Computed values

monoclinic As8Cd4Ge3Sn (space group C2) by PET-MAD-S 1.6 (machine-learned potential) → isotropic aggregate VS 2.231 km s⁻¹, Debye temperature from elastic constants 250.3 K